formula; case; theory; remark; result
wurtzite Al0.75Sc0.25N with Zr on 6.25% of the cation sites and compensating vacancies on 2.08% of the cation sites; (0001) film at +1% biaxial strain, one quasi-random Al32Sc12Zr3N48 cell; LDA; the same calculation in HSE06 missed its lab check; computed E_gap (counting any defect levels) 2.3 eV
planar-constrained hexagonal h-AlN with 8.33% of the cations replaced by B; film constrained in plane to the (0001) net of the wurtzite phase, equibiaxial strain -2%, alloy modeled by one Al44B4N48 SQS; PBEsol; the same calculation in HSE06 missed its lab check; computed E_gap (counting any defect levels) 3.8 eV
Pca2_1 ZrO2:Ta with 12.5% Ta and 3.12% charge-compensating vacancies, both on the cation sublattice; 0 GPa, Zr27Ta4O64 quasirandom supercell, single configuration; HSE06 on r²SCAN+rVV10 geometries; not checked against measurements; computed E_gap (counting any defect levels) 5.0 eV
wurtzite AlN with In on 25% of the cation sites, with the dopants filling adjacent basal planes in turn; stress-free, Al36In12N48 cell; HSE06; this method missed its lab check; computed E_gap (counting any defect levels) 2.7 eV
tetragonal (P42/nmc) HfO2 with uncompensated vacancies on 1.56% of the O sites; clamped to the polar phase's (111) plane at 0% biaxial strain, in its own lowest orientation, Hf32O63 cell; LDA; not checked against measurements; computed E_gap (counting any defect levels) 1.5 eV
HfO2, tetragonal, S.G. P42/nmc, 6.25% of cation sites occupied by Sn; εxx = εyy = -2% referred to the polar phase's (001) plane, this phase's own lowest-energy orientation, one SQS realization, Hf30Sn2O64; r²SCAN+rVV10; "not checked against measurements; the tetragonal cell is distorted, and is tetragonal only on average"; computed E_gap (counting any defect levels) 4.9 eV
zinc-blende Al0.67Sc0.33N doped with 12.5% Be on the cation sublattice and compensated by 4.17% vacancies on the N sublattice; 0 GPa, Al26Sc16Be6N46 quasirandom supercell, single configuration; r²SCAN+rVV10; the same calculation in HSE06 missed its lab check; computed E_gap (counting any defect levels) 2.0 eV
wurtzite ZnO with Mg on 66.7% of the cation sites; (0001) film at -2% biaxial strain, one quasi-random Mg32Zn16O48 cell; r²SCAN; the same calculation in HSE06 missed its lab check; computed E_gap (counting any defect levels) 3.0 eV
rutile TiO2 with 2 Ga for Ti and 1 O vacancy in 8 formula units; lowest arrangement found, (001) film at -2% biaxial strain, space group Cm; HSE06 on r²SCAN+rVV10 geometries; not checked against measurements; computed E_gap 3.7 eV
Ca-doped polar orthorhombic (Pca2_1) Hf0.5Zr0.5O2 with Ca on 3.12% of cation sites, compensating vacancies on 1.56% and uncompensated vacancies on 1.56% of the O sites; 0 GPa, Zr16Hf15CaO62 quasirandom supercell, single configuration; HSE06 on r²SCAN+rVV10 geometries; not checked against measurements; computed E_gap (counting any defect levels) 2.3 eV
vacancy-compensated Gd-doped ZrO2 (monoclinic, P21/c) with 6.25% Gd on cation sites and 1.56% vacancies on O sites; εxx = εyy = 0% referred to the polar phase's (001) plane, this phase's own lowest-energy orientation, one SQS realization, Zr30Gd2O63; r²SCAN; "not checked against measurements; 4f levels left out"; computed E_gap (counting any defect levels) 4.2 eV
Ca-doped tetragonal (P42/nmc) Hf0.5Zr0.5O2 with Ca on 6.25% of cation sites and compensating vacancies on 3.12% of O sites; εxx = εyy = 0% referred to the polar phase's (001) plane, this phase's own lowest-energy orientation, one SQS realization, Hf15Zr15Ca2O62; HSE06 on r²SCAN+rVV10 geometries; "not checked against measurements; the tetragonal cell is distorted, and is tetragonal only on average"; computed E_gap (counting any defect levels) 5.6 eV
TiO2 (rutile); P1 phase, (101) film, biaxial strain of +1%; r²SCAN+rVV10; "not checked against measurements; its symmetry isn't settled"; computed E_gap 2.2 eV
Mg-substituted polar orthorhombic ZrO2 with Mg on 3.12% of cation sites and 1.56% of the O sites vacant to compensate it; (001) film, equibiaxial strain +1%, one SQS realization, cell contents Zr31MgO63; HSE06 on r²SCAN+rVV10 geometries; not checked against measurements; computed E_gap (counting any defect levels) 5.1 eV
polar orthorhombic (Pca21) Hf0.75Zr0.25O2; stress-free boundary conditions, one quasirandom Hf24Zr8O64 simulation cell, whole-cell polarization switching that swaps polar and spacer layers; HSE06 on r²SCAN+rVV10 geometries; another path to the same state is lower; computed E_gap (at the transition state) 6.5 eV
non-polar orthorhombic (Pbcn) HfO2 with Ce on 12.5% of the cation sites, with the dopants filling adjacent cation planes in turn, normal to the polar phase's b axis; unstrained Hf28Ce4O64 supercell; HSE06 on r²SCAN+rVV10 geometries; not checked against measurements; computed E_gap (counting any defect levels) 3.9 eV